Calculated properties

Calculations on an AbA CaC AbA-stacked MoSe$_2$/WSe$_2$/MoSe$_2$ heterotrilayer (stacking listed bottom to top, anions in uppercase, layers strained to a common in-plane lattice constant) with r²SCAN+rVV10 (remark: not checked against measurements) yield a share of the conduction band minimum on layer 2 from the bottom of 0.00 % and a share of the conduction band minimum on layer 3 from the bottom of 50 %.

Calculations on the gas-phase reaction Si(SiMe3)Cl3 → SiCl3 + SiMe3 with a collision-limit estimate on CCSD(T)//PBE0-D3(BJ) (remark: not checked against measurements) yield a log10 of an upper bound on the high-pressure rate constant in s⁻¹ (200 °C) of -18.8, a log10 of an upper bound on the high-pressure rate constant in s⁻¹ (300 °C) of -12.1 and a log10 of an upper bound on the high-pressure rate constant in s⁻¹ (400 °C) of -7.4.